First-principles data

We ran BLYP on Ti3AlO6 (R3) (remark: doubtful: it includes the strain energy of another functional's geometry) and found that its formation energy referenced to the R3̄c phases of Al₂O₃ and Ti₂O₃ is 67.09 meV per atom.